DFT results

Ge4P3 in R-3m
functional: r2SCAN+rVV10
real permittivity ε′ at 633 nm: -16
imaginary dielectric function ε2(633 nm): 63

Tl2AgF6 in P42/mnm
functional: r2SCAN
real permittivity ε′ at 633 nm: 1.1
imaginary dielectric function ε2(633 nm): 1.3

ScPt5Sb in P4/mmm
functional: r2SCAN
real permittivity ε′ at 633 nm: 7.2
imaginary dielectric function ε2(633 nm): 44

Mg8RhIn5 in I-4
functional: r2SCAN
real permittivity ε′ at 633 nm: -24
imaginary dielectric function ε2(633 nm): 20

Hf2RhGa2 in C2/m
functional: r2SCAN
real permittivity ε′ at 633 nm: -3.8
imaginary dielectric function ε2(633 nm): 18

YMg6Ag2 in P4/mmm
functional: r2SCAN
real permittivity ε′ at 633 nm: -21
imaginary dielectric function ε2(633 nm): 20

YRh4B4 in P42/n
functional: r2SCAN
real permittivity ε′ at 633 nm: 7.7
imaginary dielectric function ε2(633 nm): 21

Cs3Sr(BO3)2 in P-3m1
functional: r2SCAN
real permittivity ε′ at 633 nm: 2.2
imaginary dielectric function ε2(633 nm): 0.01

La2RhZn2 in C2/m
functional: r2SCAN
real permittivity ε′ at 633 nm: -6.5
imaginary dielectric function ε2(633 nm): 15

MoPt in Amm2
functional: r2SCAN
real permittivity ε′ at 633 nm: 7.2
imaginary dielectric function ε2(633 nm): 39

Sn5GeSe6 in C2/m
functional: r2SCAN+rVV10
real permittivity ε′ at 633 nm: 16
imaginary dielectric function ε2(633 nm): 43

CaAg4Al4 in I4/m
functional: r2SCAN
real permittivity ε′ at 633 nm: -2.7
imaginary dielectric function ε2(633 nm): 30

VFe4Co in P4/mmm
functional: r2SCAN
real permittivity ε′ at 633 nm: 3.1
imaginary dielectric function ε2(633 nm): 23

Ca2MgAu3Ga4 in P-4m2
functional: r2SCAN
real permittivity ε′ at 633 nm: -9.3
imaginary dielectric function ε2(633 nm): 14

Y6Pd5Ga in Cmmm
functional: r2SCAN
real permittivity ε′ at 633 nm: -4.2
imaginary dielectric function ε2(633 nm): 7.8

CrPdP in P-62m
functional: r2SCAN
real permittivity ε′ at 633 nm: 6.1
imaginary dielectric function ε2(633 nm): 20